First-principles data

NbO2 [C2/m], holes
functional: HSE06 + SOC
Seebeck coefficient at 300 K (doping 1e+18 per cm³): 576 μV/K
Seebeck coefficient at 300 K (doping 1e+19 per cm³): 450 μV/K
Seebeck coefficient at 300 K (doping 1e+20 per cm³): 257 μV/K
Seebeck coefficient at 300 K (doping 1e+21 per cm³): 99 μV/K

SnZn2GeAs4 [I-4], holes
functional: HSE06 + SOC
Seebeck coefficient at 900 K (doping 1e+18 per cm³): 581 μV/K
Seebeck coefficient at 900 K (doping 1e+19 per cm³): 421 μV/K
Seebeck coefficient at 900 K (doping 1e+20 per cm³): 237 μV/K
Seebeck coefficient at 900 K (doping 1e+21 per cm³): 101 μV/K

Ca5NbN5 (calcium niobium nitride) [Cm]
functional: HSE
electronic permittivity: 5.35
refractive index: 2.31
birefringence: 0.111
reflectance below the gap: 0.157
electronic polarisability: 25.3 Å³ per formula unit

NaLa(CO3)2 [Pmc21]
functional: r²SCAN
rms displacement along one axis at 0 K (Na): 0.067 Å
rms displacement along one axis at 0 K (La): 0.033 Å
rms displacement along one axis at 0 K (C): 0.052 Å
rms displacement along one axis at 0 K (O): 0.064 Å